{"compound": "Pd4Ni", "space_group": "I4/mmm", "method": "MS0", "net spin moment [μB/atom]": 0.48}
{"compound": "VC", "space_group": "P-6m2", "method": "HSE06", "net spin moment [μB/atom]": 0.45}
{"compound": "PtCo2Ni2Al5", "space_group": "R3m", "method": "r2SCAN", "remark": "doubtful", "net spin moment [μB/atom]": 0.30}
{"compound": "Mn3Ge", "space_group": "P63/mmc", "method": "r2SCAN", "net spin moment [μB/atom]": 2.61, "experiment": "Mn3Ge (D0_22, I4/mmm): saturation moment per atom 0.23 μB (298 K, composition Mn3.4Ge)"}